Simulation summary

r²SCAN+U gives monoclinic Ba2LaMoO6 (11-1) (No. 12) (O-terminated, with LaMoO2 beneath, from the bulk band edges) an E_vac − E_VBM of 3.88 eV.

r²SCAN with HSE06 band edges gives a substitutional Cl impurity at the O site (ClO) in triclinic Bi25GaO39 (No. 1) (Wyckoff 1a (0.16, 1.0, 0.71), at the chemical potential limit that most favors the defect) a defect formation energy E^f for a mid-gap Fermi level of 1.01 eV.

HSE06 hybrid DFT gives trigonal SrCa2P2 (0001) (No. 164) (Ca-terminated, with P beneath, from the bulk band edges) an E_vac − E_VBM of 3.12 eV.

r2SCAN meta-GGA predicts that hexagonal Sr4Zn3F14 (10-10) (No. 189) (Zn-terminated, with 2 F beneath) has a calculated E_gap at the surface of 5.19 eV.

r2SCAN meta-GGA gives a neutral Nb vacancy in monoclinic AlNbO4 (C2/m) (Nb-rich) an unrelaxed E_form of 18.79 eV and a ΔM_net of 1 Bohr magnetons.

r2SCAN meta-GGA predicts that a neutral vacancy on the Sc sublattice (VSc) in tetragonal Sc5Pd4Ag (No. 123) (Wyckoff site 2g, x = 0, y = 0, z = 0.39, scandium-rich environment) has an unrelaxed E_form of 2.35 eV and a ΔM_net of 0.0 Bohr magnetons.

r²SCAN with HSE06 band edges predicts that a substitutional F impurity at the O site (FO) in cubic Mg3Al2Si3O12 (No. 230) (at the chemical potential limit most favorable to the defect) has a defect formation energy E^f for a mid-gap Fermi level of 0.54 eV.

r²SCAN with HSE06 band edges predicts that a substitutional Ho impurity at the Ca site (HoCa) in orthorhombic Ca3SiO (No. 74) (Wyckoff position 4e (0, 0.25, 0.04), at the chemical potential limit most favorable to the defect) has a defect formation energy E^f for a mid-gap Fermi level of 0.17 eV.

r2SCAN meta-GGA predicts that hexagonal Ti5Sn3 (0001) (No. 193) (terminated by a half layer of Ti, with Ti3Sn3 beneath) has a scalar surface stress ½ Tr f (positive if tensile) of 1.7 N/m.

r²SCAN with HSE06 band edges predicts that a substitutional Ge impurity at the P site (GeP) in monoclinic YP5 (No. 11) (4f site at (0.38, 0.59, 0.05)) has a (0/-1) acceptor level above the valence band of 0.05 eV and a (0/-1) acceptor level below the conduction band of 0.65 eV.

DD-RSH-CAM predicts that a substitutional Cl impurity at the O site (ClO) in orthorhombic Pd(IO3)2 (No. 61) (8c lattice site at (0.12, 0.68, 0.61) in reduced coordinates) has a (+1/0) donor level above the valence band of 2.56 eV, a (+1/0) donor level below the conduction band of 1.74 eV, a (0/-1) acceptor level above the valence band of 2.76 eV and a (0/-1) acceptor level below the conduction band of 1.54 eV.

r2SCAN meta-GGA gives a self-trapped hole (STH) in tetragonal ordered ZnSe0.2S0.8 (No. 119) (remark: no self-trapped carrier was found) a polaron self-trapping energy of 0.00 eV.

r²SCAN with HSE06 band edges gives a H interstitial defect (H_i) in monoclinic MgTi2O2(PO4)2 (No. 14) (at the chemical potential limit most favorable to the defect) (remark: further charges may be stable) a defect formation energy E^f for a mid-gap Fermi level of -0.39 eV.

r²SCAN+U+rVV10 predicts that hexagonal Cs3W2Cl9 (10-10) (No. 194) (terminated by a half layer of CsCl, with 2 Cl, CsW, Cl, 2 Cl, Cl, CsW, 2 Cl, CsCl and 2 Cl beneath, from the bulk band edges) has an electron affinity (EA) of 1.59 eV.

r²SCAN+rVV10 gives orthorhombic PaCl3 (No. 63) an E_exfol of 7.6 meV/Å², an exfoliation energy per atom of 31 meV atom⁻¹ and an exfoliation energy E_exf referenced to a more stable stacking sequence of 16.7 meV/Å².

r²SCAN with HSE06 band edges gives a vacancy on the As sublattice (VAs) in monoclinic Zn2Sn2AsP3 (No. 5) (at the chemical potential limit most favorable to the defect) a defect formation energy E^f for a mid-gap Fermi level of 1.27 eV.